Calculated properties

amorphous InGaZnO₄ cooled from the melt at 270 K/ps, metal with the most spin at an O vacancy holding one H (charge 0; with one electron trapped on metals) by r2SCAN (remark: not checked against measurements; a learned potential made the glass; this method's Ga and In couplings were 30 to 70% too small in two measured radicals; the isotropic part lacks core polarization; such forms are almost never the stable ones; some sites may ionize in a larger cell; some sites aren't minima in HSE06; some sites have a separate and much higher structure than the next lower charge's) -> a_iso(¹¹⁵In), mean of 15 In sites 5285 MHz, lowest ¹¹⁵In Fermi contact hyperfine coupling over 15 sites where the metal in question is In 2884 MHz, isotropic ¹¹⁵In HFCC (maximum over 15 sites with In as that atom) 7105 MHz, 1σ scatter of the ¹¹⁵In Fermi contact term A_iso across 15 sites where that is In 1358 MHz, mean isotropic hyperfine coupling constant of ¹¹⁵In over the 5 sites bonded to 3 O 5373 MHz, mean isotropic hyperfine coupling constant of ¹¹⁵In over the 6 sites bonded to 4 O 5893 MHz